## Na2Au [I4/mcm], r2SCAN structure
r2SCAN + Boltzmann transport with a constant relaxation time results
remark: this method missed its lab check on Hall coefficients for a constant mean free path; a component's sign depends on the scattering that is assumed; so anisotropic that a polycrystal's value can lie far from the mean
ordinary Hall coefficient for B ∥ a and ω_cτ ≪ 1 at 295 K (R_H < 0 for electrons): -1.35 ×10⁻¹⁰ m³/C
low-field ordinary Hall coeff. (295 K, B ∥ c, n-type negative): 1.78 ×10⁻¹⁰ m³/C
orientationally averaged weak-field ordinary Hall coefficient at 295 K: -0.310 ×10⁻¹⁰ m³/C

## surface reaction CpAl(CH$_{3}$CH(CH$_{2}$)CH$_{3}$)2(ads) → Al(CH$_{3}$CH(CH$_{2}$)CH$_{3}$)2(ads) + Cp(ads) on Al/Rh-terminated RhAl(110)
r2SCAN+rVV10//rev-vdW-DF2 results
remark: the same calculation in rev-vdW-DF2 missed its lab check; no saddle was found on the path
peak energy of the proposed reaction pathway with respect to the adsorbed reactant: 0.00 eV
apparent barrier along the proposed path, referenced to the gas-phase reactant: -2.95 eV

## TaN (tantalum nitride) [P-6m2], free-standing 1.23 nm diameter [10-10] nanowire, 56 atoms per unit cell, composition Ta28N28, T = 300 K, transport along the wire axis
RPBE on rescaled r2SCAN geometries results
remark: not checked against measurements; very sensitive to the Fermi level; the k-mesh may miscount a channel
ballistic conductance for a Fermi level shift of -0.2 eV: 2.94 G₀
ballistic conductance for a Fermi level shift of -0.1 eV: 2.46 G₀
ballistic conductance for a Fermi level shift of +0.1 eV: 2.63 G₀
ballistic conductance for a Fermi level shift of +0.2 eV: 2.99 G₀

## InGaZnO4 (IGZO) [P2/m], Ag_Ga, Ga and Zn ordered in rows, charge -1, spin 1/2, about Cs symmetry, nucleus: Ag with 5 O at 2.09 to 2.23 Å, part of the defect and with the most spin
HSE06 results
integrated spin magnetization in the atom's Voronoi volume: 0.500 electrons
l = 0 projected spin population in the atom's PAW sphere: -0.003 electrons
net p-electron spin within the atom's projector augmented-wave sphere: -0.005 electrons
d-orbital spin population in the atom's PAW sphere: 0.515 electrons

## COH adsorbed on HfN(100) exposing both Hf and N atoms
optB88-vdW//rev-vdW-DF2 results
remark: the same calculation in rev-vdW-DF2 missed its lab check; the program warned about an electronic state
formation energy relative to CH4(g), H2O(g) and H2(g): 2.57 eV

## the gas-phase dissociative ionization e⁻ + SiHEt3 → SiHEt2 + C2H5⁺ + 2 e⁻
ωB97M-V//ωB97X-D3(BJ) results
remark: not checked against measurements
minimum energy thermochemically required for the reaction at 0 K: 11.77 eV

## clean Ge(001)-(2×1), reaction Si (second layer) + Ge (top layer) → Si (top layer) + Ge (second layer) (direct exchange between the top two layers; the two bonded atoms swap places directly, with no adatom or vacancy to help), surface cell area 2.56 nm²
HSE06-D3(BJ)//r2SCAN+rVV10 results
remark: not checked against measurements
forward activation energy: 1.86 eV
activation energy of the reverse reaction: 1.56 eV

## Hf interstitial near the m-HfO2(001)/a-SiO2 interface, depth of 1.1 Å in amorphous SiO2 from interface 2, 5 O neighbor(s) in charge state +4, 6 O neighbor(s) in charge state -2
HISS results
remark: one site in one model; a metastable level in HSE06; includes a wider rearrangement of the stack; the defect moves or rebonds away from this site; not converged with the cell's size; the same calculation in HSE06 missed its lab check
trap energy above the monoclinic HfO2 valence band, +4/+3 transition: 4.48 eV

## the gas-phase protolysis NbBr5 + HCOOH → Nb(HCOO)Br4 + HBr
CCSD(T)//ωB97X-D3(BJ) results
remark: the same calculation in ωB97M-V missed its lab check on transition metals' reaction enthalpies
heat of reaction ΔH at 298 K: -16.0 kJ mol⁻¹

## GaAs (gallium arsenide), Cl_As, charge +1, spin 1/2, about C3v symmetry, nucleus: Ga with 3 As at 2.45 to 2.46 Å, with the most spin
HSE06 results
remark: this charge is never the stable one
integrated spin magnetization in the atom's Voronoi volume: 0.422 electrons
l = 0 projected spin population in the atom's PAW sphere: 0.141 electrons
net p-electron spin within the atom's projector augmented-wave sphere: 0.195 electrons
d-orbital spin population in the atom's PAW sphere: -0.002 electrons

## amorphous SiOCN with 11% H (modelled as Si40O40N18C10H14), reaction Si-N + NH3 → Si-NH2 + H-N of one molecule with one Si-N bond, at one 1.77 Å bond picked as typical, with the attacked Si bonded to 1 O and 3 N, and the leaving N to 3 Si at angles of 119° and 122° to the bond
transition-state theory on r2SCAN+rVV10 results
remark: not checked against measurements; the glass is a bond-switching model; the highest of 2 saddles; no tunnelling or back reaction
log10(A/s⁻¹) at 900 °C (ZPE term included in A): 11.7

## the first transition state in the aqueous cleavage of the Si-N bond of Si(OSiH3)3-NHSiH3 (a cluster model of silicon oxynitride) by OH⁻, 3 further explicit waters, etchant at 1 mol/L, associative path; at this point: Si-O forms
B3LYP-D4/C-PCM results
r(Si–N_leaving): 1.703 Å
imaginary frequency magnitude: 108 cm^-1
length of the forming Si–O bond: 2.536 Å
attack angle relative to the bond to the leaving group: 77 deg

## Ir(111) slab with a p(2×2) array of O adatoms in threefold fcc positions (¼ monolayer), surface Ir atom (bonded to 9 Ir, and to F of the adsorbate; 1.2 Å below the adsorbate-free surface's top heavy atom; one of 3 alike) beside reacted ClF3 (split into Cl (on Ir) and 3 × F (on Ir)), surface concentration Γ = 0.98 nm⁻²
r2SCAN on r2SCAN+rVV10 geometries results
remark: other products may be lower
net Bader charge of the iridium atom in the ground state: 0.32 e
Bader charge on Ir in the core-hole state, including the charge of the hole: 0.13 e

## AlSb (aluminum antimonide), C_Sb, defect charge -1, concentration 1e20 cm⁻³, carrier-phonon scattering not included
PBEsol (partly with r2SCAN force constants) + T-matrix and Boltzmann transport results
remark: the same calculation in r2SCAN missed its lab check on dopants that give free carriers; the defect's scattering is probably a little low
κ_L at 200 K: 29.0 W/m·K
κ_L at 400 K: 16.3 W/m·K
κ_L at 600 K: 11.4 W/m·K

## gas-phase reaction Ta(CH3)3Cl2 → Ta(CH2)(CH3)Cl2 + CH4
PBE0-D3(BJ) results
remark: the same calculation in ωB97M-V missed its lab check on main-group barriers
single-step activation enthalpy at 298 K: 153.9 kJ mol⁻¹
activation entropy of an individual reaction step at 298 K and 1 bar: 2 J/(mol K)

## AuMg2 [Pnma], r2SCAN-relaxed structure, b < a < c
LAK results
average Fermi velocity: 11.2 ×10⁵ m/s

## α-quartz silica [P3_221], H_i–P_Si complex, charge 0, C1 symmetry, local vibrational mode: the 3rd highest of 6, a bend or wag of H across its bond to P
RPBE at r2SCAN's lattice results
remark: may lie within the host's longitudinal optical band
harmonic vibrational frequency: 1201 cm^-1

## GaMe3 adsorbed on a free monolayer of WSe2, coverage 0.66 per nm², intact
r2SCAN+rVV10 results
minimum nonbonded Ga(ads)···Se(surf) distance: 3.12 Å

## Si(100)-(2×1), with one H on each dimer atom, surface Si atom (bonded to H and 2 Si, and to Si of the adsorbate; 0.6 Å above the adsorbate-free surface's top heavy atom) beside reacted SiCl2 (inserted into a surface Si-Si bond), coverage 0.85 per nm²
r2SCAN ΔSCF on r2SCAN+rVV10 geometries results
remark: its lab check passed, but had no case like this; other products may be lower
Si 2p3/2 XPS peak position on a binding-energy scale zeroed at the adsorbate-free surface's vacuum level and calibrated with one measured line: 104.02 eV
ΔBE(Si 2p3/2) vs. the substrate peak: 0.17 eV
initial-state term of ΔE_B(Si 2p3/2) relative to the substrate line: -0.15 eV
final-state term of ΔE_B(Si 2p3/2) relative to the substrate peak: 0.32 eV

## CH3C(CH3)NC* → CH3C(CH2)NC* + H* on Ni/Si-terminated NiSi(111)
harmonic transition-state theory on optB88-vdW//rev-vdW-DF2 results
remark: the same calculation in rev-vdW-DF2 missed its lab check on barriers
log10 of the forward rate constant in s⁻¹ at 200 °C: -1.7
log10 of the forward rate constant in s⁻¹ at 300 °C: 0.8
log10 of the forward rate constant in s⁻¹ at 400 °C: 2.5

## theta-alumina [C2/m], N_O, charge 0, spin 1/2, on the O site with 3 Al at a mean 1.79 Å, about Cs symmetry, nucleus: Al with 3 O at 1.75 to 1.79 Å and 1 N at 1.82 Å, 1.82 Å from the atom with the most spin, mean of 2 alike
DD-PBE0 on HSE06 geometries results
remark: the isotropic part lacks core polarization
²⁷Al Fermi contact coupling A_iso: -35.8 MHz
axial part b of the aluminum-27 hyperfine interaction (A∥ = A_iso + 2b): -0.83 MHz

## thermal ALD of TaSi2 on Si-terminated TaSi2(10-12) from Ta(CH3O)5, then SiH3CH3, doses: 10 Pa for 2 s then 100 Pa for 10 s, with 5 s purges
a mean-field microkinetic model on rev-vdW-DF2 (worse than guessing on published processes) results
remark: this model missed its lab check; growth from the precursor alone may be false; the model has no sink for the precursor's carbon, so any that stays limits growth; saturation is unsure, as dense layers rebuild the surface; no growth of TaSi2, with solid SiC favoured; that may be false, as this functional puts deposition too far uphill
net Si growth per cycle at 300 °C: 0.00 atoms/nm²
net Ta growth per cycle at 300 °C: 0.00 atoms/nm²

## the gas-phase dissociative ionization e⁻ + MnH(CO)2 → Mn(CO)2⁺ + H + 2 e⁻
PBE0-D3(BJ)//ωB97X-D3(BJ) results
remark: not checked against measurements; a ground state's spin is unsure
minimum energy thermochemically required for the reaction at 0 K: 8.92 eV

## H interstitial in 2:3:1 (In:Ga:Zn) amorphous In-Ga-Zn oxide, mean value over the sites
HSE06 (relaxed in HSE06) + transition-state theory with r2SCAN prefactors results
remark: a learned potential made the glass; not checked against measurements
log10 proton-transfer rate constant (s⁻¹) at 100 °C, O–H···O → O···H–O, lowest-barrier hop, q = +1: 5.4
log10 proton-transfer rate constant (s⁻¹) at 250 °C, O–H···O → O···H–O, lowest-barrier hop, q = +1: 7.6
log10 proton-transfer rate constant (s⁻¹) at 400 °C, O–H···O → O···H–O, lowest-barrier hop, q = +1: 8.7